Simulation summary

Compound; Case; Theory; Remark; Intensity-weighted band center in the harmonic approximation [cm-1]
a-SiO2 terminated by OH at an areal density of 4.1 nm⁻²; "band of the Ru-C stretch of CH bonded to two C and Ru (the higher in wavenumber of 2 such; 2 modes per cell) at the reacting site before the step O-H* + O-Ru(EtCp)* → (O)2Ru* + EtCpH (earlier: Ru(EtCp)(dmpd) binds at O-H and loses dmpd as Hdmpd; dmpd = 2,4-dimethylpentadienyl), supercell cross-section 1.5 nm²"; GGA-PBEsol; "such values missed their lab check in r2SCAN+rVV10; one small patch, and a learned potential made the glass; less sure, as it couples to atoms that were held"; 496